[r²SCAN+rVV10] Sn-doped wurtzite Zn₀.₆₇Mg₀.₃₃O with Sn on 4.17% of cation sites and charge-compensating vacancies on 4.17% of cation sites, zero stress, single Zn₂₈Mg₁₆Sn₂O₄₈ SQS, homogeneous polarization switching via the nonpolar h-BN-like phase: mean travel of the anions relative to the cations = 0.989 Å, effective charge of an anion over its travel = -1.99 e
[rev-vdW-DF2] SiH₃Cl* → SiH₃* + Cl* on NiSi(111) (Ni/Si-terminated) with 0.6 nm⁻² of preadsorbed 1,4-diisopropyl-1,4-diazabutadiene, 1.54 nm² cell, iPr-dad: 1,4-diisopropyl-1,4-diazabutadiene (remark: this method missed its lab check on clean surfaces' barriers; the saddle is mainly another motion than the bond's breaking; further bonds break past the saddle): reverse activation barrier from the separately adsorbed products = 1.55 eV, energy of the transition state relative to the gas-phase reactant = -0.24 eV
[r²SCAN ΔSCF] amorphous In-Ga-Zn-O (In:Ga:Zn = 3:2:1), In atom (with a share of the trapped electrons; neighbours O at 2.14, 2.26, 2.27 and 2.34 Å; nearest metal In at 3.00 Å; 4.72 Å from the defect) at interstitial H (charge -1; as a hydroxyl; nearest metals In at 2.4 Å, Zn at 2.4 Å, In at 2.5 Å, Ga at 2.6 Å and In at 3.1 Å) (remark: not checked against measurements; a learned potential made the glass; metals trap two of the electrons, and in HSE06 such forms are almost never as stable as charge +1; without the cell's charged background, about 0.2 eV higher per unit of positive charge): core-level In 3d binding-energy shift (relative to its element's mean in the defect-free film) = -0.35 eV
[LAK ΔSCF on r²SCAN geometries] a-Ga₂O₃, O atom (of a hydroxyl; neighbours Ga at 1.89 Å (which has 5 O), Ga at 1.99 Å (4 O); H at 0.987 Å; 0.99 Å from the defect) at interstitial H (charge -1; as a hydroxyl; nearest metals Ga at 2.4 Å, Ga at 2.5 Å, Ga at 2.7 Å, Ga at 2.7 Å and Ga at 2.8 Å) (remark: a learned potential made the glass; metals trap two of the electrons; without the cell's charged background, about 0.2 eV higher per unit of positive charge): core-level O 1s binding-energy shift (relative to its element's mean in the defect-free film) = 0.62 eV
[r²SCAN+rVV10] Ge(110), with one H on each top Ge atom, etch step (*Ge)(*GeH)2Ge• + CF4(g) → (*Ge)(*GeH)2GeF + CF3(g) (the dangling bond taking F from CF4), 1.36 nm² cell: Ge-F distance at the transition state (a bond that the reaction forms) = 2.09 Å, F-C distance at the transition state (a bond that the reaction breaks) = 1.78 Å, lower bound on the transition state's imaginary frequency = 588 cm-1
[ωB97M-V/SMD//B3LYP-D4] aqueous-phase Si–Br bond cleavage by H2O in a Si(SiH₃)₃–Br cluster representing silicon after halogen etching, model with 4 extra explicit waters, reacting associatively in pure water (remark: this method missed its lab check; no saddle was found, so a constrained structure stands in for it): electronic energy of the first transition state relative to the separated reactants (Si-O forms) = -20.1 kJ/mol
[hybrid DFT (HSE06)] GaN, aluminum-lithium pair (Al_Ga–Li_Ga), charge -1, spin 1/2, about C1 symmetry, nucleus: N with 3 Ga at 1.94 Å, with the most spin: principal ¹⁴N hyperfine value (smallest in size) = -6.52 MHz, principal ¹⁴N hyperfine value (middle in size) = -6.53 MHz, principal ¹⁴N hyperfine value (largest in size) = 103 MHz, core-polarization part of the isotropic ¹⁴N hyperfine coupling = -37.1 MHz
[HSE06 ΔSCF on r²SCAN+rVV10 geometries] hydroxylated α-Al₂O₃(0001) slab carrying 15.3 bridging OH groups per square nanometer of surface, N atom (in a molecule with no bond to the surface; bonded to 2 C and Mo; one of 2 alike) of intact adsorbed Mo(NtBu)2(NMe2)2, at a coverage of 0.73/nm² (remark: not checked against measurements): core-level N 1s binding-energy shift (relative to N bonded to 2 C and Mo in gaseous Mo(NtBu)2(NMe2)2) = -0.68 eV
[DD-r²SCAN + one-dimensional multiphonon theory with HSE06 coupling] 4H-SiC in P6₃mc, #186, germanium-hydrogen pair (Ge_Si–Hᵢ), k-type Si site, M = 0 μB (q = +1), M = 1 μB (q = 0), metastable structure at q = +1 (remark: one charge is never the lowest (negative U); one vibration describes it poorly; such values missed their lab check badly, and real capture can be far faster): direct multiphonon capture cross-section at 300 K (hole capture at charge 0) = 3.4e-16 cm²
[r²SCAN on r²SCAN+rVV10 geometries] hydroxylated monoclinic HfO2(-111), with 2.3 terminal OH and 2.3 bridging OH per nm², surface O atom (bonded to Hf, and to Hf of the adsorbate; level with the adsorbate-free surface's top heavy atom) beside the adsorbed product of the step O-H* + O-Hf(OtBu)3* → (O)2Hf(OtBu)2* + tBuOH (earlier: Hf(OtBu)4 binds at O-H and loses OtBu as tBuOH), coverage 0.76 per nm² (remark: the product may have lower forms): Bader charge of O (ground state) = -1.22 e, Bader charge of O (with the core hole, counting its charge) = -0.73 e
[DFT (r2SCAN)] amorphous In-Ga-Zn oxide (In:Ga:Zn = 3:1:1), In atom (bonded to 6 O at 2.12 to 2.29 Å), defect-free, quenched sample 5 (remark: such values missed their lab check, which had only other elements; a learned potential made the glass): quadrupole coupling C_Q of ¹¹⁵In = -133 MHz, field-gradient asymmetry η = 0.32
[r²SCAN+rVV10] BaTiO₃ (perovskite, 8 f.u. cell, 4 La in place of Ba, 4 Al in place of Ti), single SQS, fully relaxed, space group Cc, pseudocubic a ≤ b ≤ c (remark: this method missed its lab check): soft-mode frequency along a = 165 cm-1, soft-mode frequency along b = 165 cm-1, soft-mode frequency along c = 68 cm-1, soft-mode share of the ionic permittivity along a = 0.16, soft-mode share of the ionic permittivity along b = 0.16, soft-mode share of the ionic permittivity along c = 0.29